Calculations on SrZn2Al2 [I4/mmm, #139] with r²SCAN yield a plasma frequency of 5.90 eV, a rms Fermi velocity of 8.83 ×10⁵ m/s, a resistivity times mean free path of 12.9 ×10⁻¹⁶ Ω m², a lowest plasma frequency of 5.44 eV, a highest plasma frequency of 6.12 eV and a resistivity times mean free path along best axis of 12.0 ×10⁻¹⁶ Ω m². Calculations on Ca6Cu2Au [Immm, #71] with r²SCAN yield a plasma frequency of 2.41 eV, a rms Fermi velocity of 2.84 ×10⁵ m/s, a resistivity times mean free path of 26.0 ×10⁻¹⁶ Ω m², a lowest plasma frequency of 2.36 eV, a highest plasma frequency of 2.46 eV and a resistivity times mean free path along best axis of 25.2 ×10⁻¹⁶ Ω m². With r²SCAN, we obtain for CrMnRuSi [F-43m, #216] a plasma frequency of 3.67 eV, a rms Fermi velocity of 3.55 ×10⁵ m/s, a resistivity times mean free path of 14.0 ×10⁻¹⁶ Ω m² and a spin polarisation of current of 93 %. With r²SCAN, we obtain for Ag7Au5 [Pmm2, #25] a plasma frequency of 7.86 eV, a rms Fermi velocity of 12.6 ×10⁵ m/s, a resistivity times mean free path of 10.3 ×10⁻¹⁶ Ω m², a lowest plasma frequency of 7.44 eV, a highest plasma frequency of 8.47 eV and a resistivity times mean free path along best axis of 8.77 ×10⁻¹⁶ Ω m². With r2SCAN+rVV10, we obtain for SbTeSe3 [P2_1/m, #11] a plasma frequency of 2.88 eV, a rms Fermi velocity of 5.09 ×10⁵ m/s, a resistivity times mean free path of 31.4 ×10⁻¹⁶ Ω m², a lowest plasma frequency of 1.43 eV, a highest plasma frequency of 3.50 eV and a resistivity times mean free path along best axis of 21.6 ×10⁻¹⁶ Ω m². With r²SCAN, we obtain for Sr2Pt4Ga3Sn [P-4m2, #115] a plasma frequency of 4.39 eV, a rms Fermi velocity of 5.76 ×10⁵ m/s, a resistivity times mean free path of 15.7 ×10⁻¹⁶ Ω m², a lowest plasma frequency of 2.69 eV, a highest plasma frequency of 5.03 eV and a resistivity times mean free path along best axis of 12.1 ×10⁻¹⁶ Ω m². Calculations on Ti4Mn3Co [Pmmm] with r²SCAN yield a plasma frequency of 4.59 eV, a rms Fermi velocity of 3.76 ×10⁵ m/s, a resistivity times mean free path of 9.42 ×10⁻¹⁶ Ω m², a lowest plasma frequency of 4.07 eV, a highest plasma frequency of 4.85 eV and a resistivity times mean free path along best axis of 7.90 ×10⁻¹⁶ Ω m². Calculations on Ru3AlGe2 [P4/mmm, #123] with r²SCAN yield a plasma frequency of 6.26 eV, a rms Fermi velocity of 9.18 ×10⁵ m/s, a resistivity times mean free path of 11.9 ×10⁻¹⁶ Ω m², a lowest plasma frequency of 5.56 eV, a highest plasma frequency of 6.58 eV and a resistivity times mean free path along best axis of 10.8 ×10⁻¹⁶ Ω m². Calculations on HfPtCu [I4mm] with r²SCAN yield a plasma frequency of 4.51 eV, a rms Fermi velocity of 6.21 ×10⁵ m/s, a resistivity times mean free path of 15.6 ×10⁻¹⁶ Ω m², a lowest plasma frequency of 4.09 eV, a highest plasma frequency of 4.70 eV and a resistivity times mean free path along best axis of 14.5 ×10⁻¹⁶ Ω m². With r2SCAN+rVV10, we obtain for ScTe4 [P4/mcc, #124] a plasma frequency of 2.93 eV, a rms Fermi velocity of 5.30 ×10⁵ m/s, a resistivity times mean free path of 33.1 ×10⁻¹⁶ Ω m², a lowest plasma frequency of 0.83 eV, a highest plasma frequency of 3.55 eV and a resistivity times mean free path along best axis of 23.1 ×10⁻¹⁶ Ω m². With r2SCAN+U, we obtain for Sr2FeTiO6 [Fm-3m, #225] a plasma frequency of 2.70 eV, a rms Fermi velocity of 5.02 ×10⁵ m/s and a resistivity times mean free path of 34.4 ×10⁻¹⁶ Ω m². Calculations on ScCoGa2 [Cmcm] with r²SCAN yield a plasma frequency of 4.20 eV, a rms Fermi velocity of 3.79 ×10⁵ m/s, a resistivity times mean free path of 11.1 ×10⁻¹⁶ Ω m², a lowest plasma frequency of 3.92 eV, a highest plasma frequency of 4.68 eV and a resistivity times mean free path along best axis of 9.25 ×10⁻¹⁶ Ω m².